| compound | space group | method | mean electron effective mass [m_e] |
|---|---|---|---|
| monoclinic CoRuF5 | C2/c | r2SCAN+U | 31.00 |